Computed values

BEEF-vdW on rev-vdW-DF2 geometries predicts that an ordered monolayer of the amine C18H39N (R-NH2 → RNH2*, R = octadecyl) on bare MgO(100) (3.79 molecules per nm², 1 per cell) (remark: not checked against measurements) has an average reaction energy per adsorbate (uncoated surface and gas as reference, negative = favourable) of -1.51 eV. optB88-vdW on rev-vdW-DF2 geometries predicts that an ordered monolayer of the aminosilane C14H16F17NSi (O-H* + R-SiMe2(NMe2) → O-SiMe2R* + HNMe2, R = 1H,1H,2H,2H-perfluorodecyl) on hydroxylated wurtzite ZnO(0001), with 5.6 bridging OH per nm² (packing density 2.22 molecules/nm², 2 per supercell) (remark: not checked against measurements; the polar slab has an unscreened field) has an average reaction energy per adsorbate (uncoated surface and gas as reference, negative = favourable) of -1.95 eV. BEEF-vdW on rev-vdW-DF2 geometries predicts that an ordered monolayer of the phosphonic acid C4H11O3P (R-PO(OH)2 → RPO3H* + ½ H2, R = butyl) on bare Pt(111) (3.75 molecules per nm², 1 per cell) (remark: not checked against measurements) has an average reaction energy per adsorbate (uncoated surface and gas as reference, negative = favourable) of -0.57 eV and a WF of the uncoated surface of 5.92 eV. r²SCAN+rVV10 on rev-vdW-DF2 geometries predicts that an ordered monolayer of the phosphonic acid C12H24F3O3P (R-PO(OH)2 → RPO3H* + ½ H2, R = 12,12,12-trifluorododecyl) on pristine Au(111) (packing density 3.92 molecules/nm², 2 per supercell) (remark: not checked against measurements; without the herringbone reconstruction) has an average reaction energy per adsorbate (uncoated surface and gas as reference, negative = favourable) of -1.55 eV and a WF of the uncoated surface of 5.30 eV.